Calculated properties

We ran PBE on a (110) film of TiSnS4 (about 8 Å thick (on the ordered crystal's own axes)) and found that its theoretical band gap E_g is 0.62 eV.
When the (010) surface of In2O3 (Pbcn) (11.0 Å film) is calculated with r2SCAN+D3(BJ)-ATM, the theoretical band gap E_g is 0.77 eV. In the lab, bulk In2O3 (bixbyite, Ia-3) shows a band gap of 2.93 eV.
When the ordered SrHf0.5Ti0.5O3 (100) surface (I4/m, #87) (11.3 Å thin film) is calculated with PBE, the electron affinity is 3.14 eV.
We ran PBE on the (10-10) surface of wurtzite CdS (P63mc) (7.2 Å film) and found that its electron affinity is 4.24 eV. When CdS (P63mc) is measured, the electron affinity is 4.5 eV.
We ran PBE0 on the (100) surface of MgCoO2 (Pmn21) (6.6 Å film) (remark: not the ground state) and found that its IP is 6.02 eV.
We ran PBEsol on the ordered Hf0.5Ti0.5O2 (100) surface (I-4m2, #119) (5.8 Å thin film) and found that its theoretical smallest valence-to-conduction band gap at the same k-point is 2.874 eV.
We ran PET-OMat-S (machine-learned potential) on GeSi2 (C2/c, #15) and found that its cell volume per atom is 21.4 Å³ per atom.
When a nanosheet of 4H-SnSe2 (P6_3mc, #186) (5-layer stack) is calculated with r2SCAN+D3(BJ) (remark: doubtful), the electron affinity is 5.46 eV. In the lab, SnSe2 (P-3m1) shows an electron affinity of 5.18 eV (n-type).
When the (110) surface of YInN2 (P4/mmm) (7.2 Å film) is calculated with PBE (remark: doubtful: it includes the strain energy of another functional's geometry), the surface energy σ is 0.77 J/m².
We ran PBEsol on ordered Ga0.5Al0.5P (Pm, #6) and found that its length of lattice vector a is 7.720 Å, its length of lattice vector b is 3.860 Å, its lattice parameter c is 10.89 Å and its lattice angle β of the conventional cell is 90.00 degrees.
When the hexagonal Li3P (11-20) surface (P6_3/mmc, #194) (6.3 Å thin film) is calculated with HSE06@PBE, the theoretical smallest valence-to-conduction band gap at the same k-point is 1.640 eV.
When the (100) surface of RhGe (Pnma) (11.3 Å film) is calculated with PBE, the E_vac − E_F is 4.54 eV.